Within r2SCAN, CsZnAs (space group P63/mmc) is found to have an energy of formation of -0.57 eV per atom.